First-principles data

As2 Mg1 Mn1 O7 in P21/c, no. 14; r2SCAN+U; magnitude of the Mn quadrupole coupling constant: 47.4 MHz; highest Mn NQR frequency: 14.2 MHz
Sr2RhCu3As4 in P-4m2; r²SCAN; (ρλ)_max (worst transport axis): 44.5 ×10⁻¹⁶ Ω m²